First-principles data

- cubic InP (F-43m), sulfur replacing phosphorus paired with oxygen replacing phosphorus, charge +1, spin 1/2, about Cs symmetry, nucleus: In with 1 O at 2.31 Å and 3 P at 2.56 to 2.58 Å, 3.73 Å from the atom with the most spin: DD-PBE0 on HSE06 geometries (remark: this charge is never the stable one; the isotropic part lacks core polarization) isotropic hyperfine coupling constant a_iso for ¹¹⁵In 385 MHz, axial hyperfine parameter b for indium-115 (with A∥ = a + 2b) 21.4 MHz
- bixbyite In2O3 (Ia-3), fluorine in an interstitial position paired with magnesium replacing indium, charge -1, spin 1/2, on the In site with 6 O at a mean 2.18 Å, about C1 symmetry, nucleus: In with 6 O at 2.15 to 2.28 Å and 1 F at 2.16 Å, 2.18 Å from the atom with the most spin: HSE06 hybrid DFT (remark: a lower, rearranged state exists; the isotropic part lacks core polarization) isotropic hyperfine coupling constant a_iso for ¹¹⁵In -80.4 MHz, axial hyperfine parameter b for indium-115 (with A∥ = a + 2b) -1.70 MHz